First-principles data

Compound & System & Theory & Remark & Vertical transition level relative to the valence band maximum of GaSb, q = 0 → +1 [eV] & Reorganization energy in the final charge state, q = 0 → +1 [eV] & Configuration coordinate displacement ΔQ for the +1/0 transition [amu^½ Å] \\
\hline
a Ga dangling bond (backed by two Sb and one O) near the interface of Al2O3 on Ga-terminated GaSb(001) & 0.0 Å into the GaSb from interface 1, the upper cation-terminated (001) face of GaSb against Al2O3 & DFT-HSE06 & one site in one model; a metastable level; this method failed its lab check on Si and SiC; includes rebonding & -0.22 & 0.67 & 9.7 \\